GGA-PBEsol run on PbGeC2 (P-4m2) finished: density = 8.541 g/cm³, mean distance to the nearest neighbour = 2.077 Å, lattice constant a = 3.450 Å, lattice constant c = 4.963 Å, mean distance from the Ge site to its 4 nearest neighbours = 2.024 Å